First-principles data

With MEAM (force field), we obtain for Al4NiTi [P2/c] (remark: doubtful: it relaxed to a cell whose proportions differ from the given one's by over 8%) a total energy with respect to the F222-ordered phase of -114.1 meV/atom.